Simulation summary

crystal  system  method  remark  result
SiO2(0001) (α-quartz, 9.7 geminal SiOH/nm²)  etch step (*O)2SiF2 + Cl2(g) → (*O)SiClF2 + *OCl (Cl2 breaking the Si-O back bond), cell area 1.44 nm²  HSE06-D3(BJ)//r2SCAN+rVV10 with a ωB97M-V cluster correction  not checked against measurements  adsorption energy before reaction (negative if bound) -0.32 eV
otherwise H-covered Si(001)-2×1  reaction H2O(g) → OH* + H* (dissociative adsorption) at neighbouring atoms of two dimers in one row (bare Si and bare Si), 2.36 nm² cell  rev-vdW-DF2//r2SCAN+rVV10  not checked against measurements  adsorption energy before reaction (negative if bound) -0.80 eV; reaction energy (from the separated reactants to the product) -2.81 eV